According to r²SCAN, a Ga atom (bonded to 5 O; 3.24 Å from the defect) at an O vacancy (charge 0; the missing O was bonded to 2 Ga and 1 Zn; nearest metals Ga at 2.3 Å, Zn at 2.7 Å, Ga at 3.1 Å, Ga at 3.2 Å and Zn at 3.5 Å) in amorphous form of InGaZnO$_4$ (remark: such values missed their lab check; a learned potential made the glass; includes a lasting rearrangement of the glass; the sign means little, as η is near 1) has a quadrupole coupling C_Q of ⁷¹Ga of 10.8 MHz and a field-gradient asymmetry η of 0.99.